First-principles data

HSE06//r2SCAN+rVV10 gives the removal of one surface atom as SiCl2(g) on initially bare Si(111)-(2×2) adatom–rest-atom surface after adsorption of 7.8 HCl per nm² (1.53 nm² cell) (remark: not checked against measurements; a rebuilt layer, which a real surface needn't reach; an upper bound) a ΔE_rem (minimum over sites found, any ligands supplied by the surface) of 1.06 eV.
rev-vdW-DF2//r2SCAN+rVV10 predicts that the removal of one surface atom as AsH3(g) on initially bare GaAs(110), after adsorbing 4.4 H per nm² (1.35 nm² cell) (remark: not checked against measurements; an upper bound) has a ΔE_rem (minimum over sites found, any ligands supplied by the surface) of 2.04 eV.